## a free-standing (011) film of 8 cation layers cut from monoclinic (P21/c) HfO2, with 3 HF taken up on each face per 37 Å² cell
r²SCAN+rVV10 results
remark: not checked against measurements; sensitive to the arrangement of H
magnitude of the difference between its faces' vacuum levels: 0.00 eV
change in ionisation energy from the bare film (from the bulk band edge, mean of both faces): 1.47 eV

## a free-standing (-111) film of 3 cation layers cut from monoclinic (P21/c) ZrO2, with 4 H2O taken up on each face per 44 Å² cell
HSE06 on r²SCAN+rVV10 geometries results
remark: not checked against measurements; some molecules are loosely bound and turn easily; sensitive to the arrangement of H
magnitude of the difference between its faces' vacuum levels: 0.92 eV
change in ionisation energy from the bare film (from the bulk band edge, mean of both faces): -1.04 eV

## unsupported (110) nanosheet comprising 8 cationic layers of orthorhombic Pca21-Hf0.5Zr0.5O2, c-axis polarization, alternating hafnium and zirconium planes, H2O uptake of 2 per 37 Å² per side
PBEsol on r²SCAN+rVV10 geometries results
remark: not checked against measurements; sensitive to the arrangement of H
magnitude of the difference between its faces' vacuum levels: 0.12 eV